First-principles data

formula; symmetry; method; remark; result; lab value
calcite CaCO3; R-3c, rhombohedral; r²SCAN; -; "density ρ 2.71 g/cc; energy relative to competing phases -223 meV per atom; E_coh 6.08 eV per atom"; density 2.7 g/cm³ (calcite), cohesive energy 2850 kJ/mol (standard enthalpy of atomisation)
ThCo2Ge2; I4/mmm, tetragonal; r²SCAN+DMFT at 600 K with a fixed double counting, paramagnetic, with an assumed rate for phonons; with mostly assumed scattering; electrical resistivity at 600 K from dynamical mean-field theory 61 μΩ-cm; -